Task: estimate the r²SCAN+rVV10 result for Cs2Au3Hg (Pmma).
Answer: density ρ 9.63 g/cm3, decomposition energy (negative if stable) 33 meV atom⁻¹, E<sub>coh</sub> per atom 2.55 eV atom⁻¹ and DOS at E<sub>F</sub> 0.30 per eV per atom

Q: What does r²SCAN give for hexagonal YGaO3 (P63cm)?
A: The effective hole mass m<sub>h</sub>* along the direction of largest mass is 5.77 m_e, the energy separation to the next band at the valence band maximum is 0.12 eV, the smallest vertical gap to the next band up among states near the conduction band edge is 0.94 eV, the minimum VB1–VB2 splitting over states near the VBM is 0.00 eV, the energy separation between the CBM and the opposite-spin conduction band edge is 0.00 eV and the absolute VBM offset between spin channels is 0.00 eV.